{"compound": "freestanding AlN thin film with (0001) orientation and 7 cation layers derived from the wurtzite structure (P63mc)", "system": "2×2 cell, with 3 × (OH⁻ added on the positive face and H⁺ added on the negative face), doped with 1 In for Al per 33 Å² cell, dopants in the outermost cation layer at the polarization's negative face", "method": "r²SCAN+rVV10", "remark": "not checked against measurements", "average effective coordination number (ECN) of indium atoms": 4.0, "average length of the bonds formed by indium [Å]": 2.071, "mean In Bader charge [e]": 1.55, "mean bond-vector change far from the dopant atoms [Å]": 0.00}